{"compound": "CHCCC on the (110) surface of molybdenum", "method": "rev-vdW-DF2", "shortest C-Mo distance (adsorbate C, surface Mo) [Å]": 2.05, "d_max(C-C) within the adsorbate [Å]": 1.43, "r(C–H) within the adsorbate [Å]": 1.10}